Calculated properties

a-SiO2 terminated by OH at an areal density of 4.1 nm⁻², band of the wag of CH2 bonded to C and N (mixed with the umbrella of CH3 bonded to C; 2 modes per cell) at the reacting site after the step O-H* + SiMe3(NEt2) → O-SiMe2(NEt2)* + CH4, simulation cell of 1.5 nm² by r2SCAN+rVV10 (remark: not checked against measurements; one small patch, and a learned potential made the glass; the product may have lower forms) → infrared intensity per cell for polarization perpendicular to the surface 6.3 km/mol
H-saturated Si(100)-2×1 (two H per dimer, one on each Si), band of the bend of SiH bonded to three Si (8 modes per cell) at the reacting site after the step Si-H* + Ru(EtCp)(dmpd) → Si-Ru(EtCp)* + Hdmpd (dmpd = 2,4-dimethylpentadienyl), simulation cell of 1.2 nm² by PBEsol (remark: not checked against measurements; the product may have lower forms) → infrared intensity per cell for polarization perpendicular to the surface 0.4 km/mol
amorphous InGaZnO4 with 6.9 OH per nm², band of the rock of SiH2 bonded to two O (mixed with the skeletal bend at SiH2 bonded to two O; one mode per cell) at the reacting site after the step O-H* + O-SiH2(NEt2)* → (O)2SiH2* + HNEt2 (earlier: SiH2(NEt2)2 binds at O-H and loses NEt2 as HNEt2), 1.2 nm² cell by PBEsol (remark: not checked against measurements; one small patch, and a learned potential made the glass; the product may have lower forms) → infrared intensity per cell for polarization perpendicular to the surface 27 km/mol
bare Ru(0001), band of the symmetric Ru-N stretch of NH2 bonded to two Ru (2 modes per cell) at the reacting site after the step N2H4 → NH2* + NH2* (N2H4 dissociates at its N-N bond), 1.0 nm² cell by PBEsol (remark: not checked against measurements; the product may have lower forms) → infrared intensity per cell for polarization perpendicular to the surface 0.5 km/mol
Si0.5Ge0.5(100) in which the dimer Si carries OH and the dimer Ge carries H, alternating sides along the row, band of the antisymmetric deformation of CH3 bonded to Si (6 modes per cell) at the reacting site after the step O-H* + SiMe3(NMe2) → O-SiMe3* + HNMe2, simulation cell of 1.2 nm² by rev-vdW-DF2 (remark: not checked against measurements; one random arrangement of the alloy; the product may have lower forms) → infrared intensity per cell for polarization perpendicular to the surface 11 km/mol
a-Si3N4 with NH2 and NH surface densities of 4.3 and 4.3 nm⁻², band of the symmetric N-H stretch of hydrogen-bonded NH2 bonded to Si (one mode per cell) at the reacting site after the step N-H* + SiMe3(NMe2) → N-SiMe3* + HNMe2, simulation cell of 1.2 nm² by r2SCAN+rVV10 (remark: not checked against measurements; one small patch, and a learned potential made the glass; the product may have lower forms) → infrared intensity per cell for polarization perpendicular to the surface 1.0 km/mol
AlN(10-10) (bare), band of the symmetric N-C stretch of CH3 bonded to N (the higher in wavenumber of 2 such; 3 modes per cell) at the reacting site after the step Hf(NMe2)4 → Hf(NMe2)3* + NMe2*, simulation cell of 0.9 nm² by PBEsol (remark: not checked against measurements; the product may have lower forms) → infrared intensity per cell for polarization perpendicular to the surface 33 km/mol
hydroxyl-covered (0001) face of alpha-Al2O3 with 15.3 bridged OH groups/nm², band of the bend of CH bonded to two C (mixed with the C-C stretch of CH bonded to two C; the highest in wavenumber of 9 such; one mode per cell) at the reacting site after the step O-H* + SiPh(OMe)3 → O-SiPh(OMe)2* + MeOH, simulation cell of 1.4 nm² by r2SCAN+rVV10 (remark: not checked against measurements; the product may have lower forms) → infrared intensity per cell for polarization perpendicular to the surface 0.3 km/mol
bare (111)-oriented Al, band of the rock of CH3 bonded to N (the 2nd highest in wavenumber of 3 such; one mode per cell) at the reacting site before the step SiMe3* → SiMe2* + Me* (earlier: SiMe3(NMe2) dissociates at its bond to NMe2), simulation cell of 1.1 nm² by r2SCAN+rVV10 (remark: not checked against measurements) → infrared intensity per cell for polarization perpendicular to the surface 0.3 km/mol
hydroxylated (001) surface of monoclinic HfO2 with 7.6 bridging OH groups per nm², band of the O-H stretch of hydrogen-bonded OH bonded to two Hf (the lower in wavenumber of 2 such; one mode per cell) at the reacting site after the step O-H* + MoO2Cl2 → O-MoO2Cl* + HCl, simulation cell of 1.1 nm² by r2SCAN+rVV10 (remark: not checked against measurements; the product may have lower forms) → infrared intensity per cell for polarization perpendicular to the surface 2.7 km/mol
bare (111)-oriented Rh, band of the antisymmetric deformation of CH3 bonded to two Rh (the lower in wavenumber of 2 such; one mode per cell) at the reacting site before the step Me* + H* → CH4 (earlier: CH4 dissociates at a bond to H), simulation cell of 1.0 nm² by r2SCAN+rVV10 (remark: not checked against measurements) → infrared intensity per cell for polarization perpendicular to the surface 0.0 km/mol